DFT results

DFT (r2SCAN) predicts that Ca2(HF)2(AsF6)(HF2)2F (P4322) has an energy of formation of -2.65 eV per atom.
r²SCAN+rVV10 predicts that NaAgZn2Br6 (C2/c) has an energy of formation of -1.03 eV per atom.
r²SCAN+U predicts that NiSbO2 (R-3m) has an energy of formation of -0.98 eV per atom.
DFT (r2SCAN) predicts that BaAsF5 (P-1) has an energy of formation of -3.09 eV per atom.